{"compound": "SrAgF4", "space_group": "I4/mcm", "method": "r²SCAN", "percent change of axes for 1 percent of volume (a)": 0.39, "percent change of axes for 1 percent of volume (c)": 0.22}
{"compound": "BaVOF4", "space_group": "Fdd2", "method": "r2SCAN+U", "percent change of axes for 1 percent of volume (a)": 0.38, "percent change of axes for 1 percent of volume (b)": 0.34, "percent change of axes for 1 percent of volume (c)": 0.28}
{"compound": "rhombohedral RbTmS2", "space_group": "R-3m", "method": "r2SCAN+rVV10", "percent change of axes for 1 percent of volume (a)": 0.33, "percent change of axes for 1 percent of volume (c)": 0.34}
{"compound": "Ba2Ta2O7", "space_group": "Cmcm", "method": "r²SCAN", "percent change of axes for 1 percent of volume (a)": 0.12, "percent change of axes for 1 percent of volume (b)": 0.70, "percent change of axes for 1 percent of volume (c)": 0.18}
{"compound": "rhombohedral dicalcium nitride", "space_group": "R-3m", "method": "r2SCAN+rVV10", "percent change of axes for 1 percent of volume (a)": 0.23, "percent change of axes for 1 percent of volume (c)": 0.54}
{"compound": "YbCoGe2", "space_group": "Cmcm", "method": "r²SCAN", "percent change of axes for 1 percent of volume (a)": 0.45, "percent change of axes for 1 percent of volume (b)": 0.20, "percent change of axes for 1 percent of volume (c)": 0.35}
{"compound": "orthorhombic BaMg2O3", "space_group": "Immm", "method": "r²SCAN", "percent change of axes for 1 percent of volume (a)": 0.34, "percent change of axes for 1 percent of volume (b)": 0.27, "percent change of axes for 1 percent of volume (c)": 0.38}
{"compound": "tetragonal Ga3AlP4", "space_group": "I-42m", "method": "r²SCAN", "percent change of axes for 1 percent of volume (a)": 0.34, "percent change of axes for 1 percent of volume (c)": 0.33}
{"compound": "La3Sn7", "space_group": "Cmmm", "method": "r²SCAN", "percent change of axes for 1 percent of volume (a)": 0.22, "percent change of axes for 1 percent of volume (b)": 0.60, "percent change of axes for 1 percent of volume (c)": 0.18}
{"compound": "monoclinic MgZnSe2", "space_group": "Cm", "method": "r2SCAN+rVV10", "percent change of axes for 1 percent of volume (a)": 0.33, "percent change of axes for 1 percent of volume (b)": 0.35, "percent change of axes for 1 percent of volume (c)": 0.32}
{"compound": "monoclinic Cu2B2Se3S", "space_group": "C2", "method": "r²SCAN", "percent change of axes for 1 percent of volume (a)": 0.33, "percent change of axes for 1 percent of volume (b)": 0.31, "percent change of axes for 1 percent of volume (c)": 0.35}
{"compound": "rhombohedral barium carbonate", "space_group": "R3m", "method": "r²SCAN", "percent change of axes for 1 percent of volume (a)": 0.00, "percent change of axes for 1 percent of volume (c)": 1.00}